DFT results

[r²SCAN] Mg2Pt2ZnIn (P-4m2), at 4 GPa: ΔV/V = -3.903 %
[r²SCAN] infinite-layer SrCuO₂ (P4/mmm), at 8 GPa: ΔV/V = -5.807 %
[r2SCAN+D3(BJ)] S (P21/c), at 4 GPa: ΔV/V = -16.50 %
[r²SCAN] In₃Ag₂Co₂Sb₃ (P3m1), at 2 GPa: ΔV/V = -2.469 %
[r²SCAN] Ti₆Al₂O (P-3m1), at 6 GPa: ΔV/V = -3.888 %
[r²SCAN] Sr2Ag2PSb (P-6m2), at 1.5 GPa: ΔV/V = -2.830 %
[r²SCAN] Cu2AsCl (P3m1), at 4.5 GPa: ΔV/V = -5.494 %
[r2SCAN+D3(BJ)] NbS2 (P-6m2), at 4 GPa: ΔV/V = -7.571 %
[r²SCAN] Sr₂La₂NiW₂O₁₂ (R-3m), at 20 GPa: ΔV/V = -10.69 %
[r²SCAN] ScPt5Sb (P4/mmm), at 4.5 GPa: ΔV/V = -2.185 %
[r²SCAN] SnGe₂STe₂ (P-3m1), at 3 GPa: ΔV/V = -4.918 %
[r2SCAN+D3(BJ)] C₂₈H₂₂O₂S₄ (P2₁/c), at 1.5 GPa (remark: doubtful: two programs disagree under rVV10): ΔV/V = -8.851 %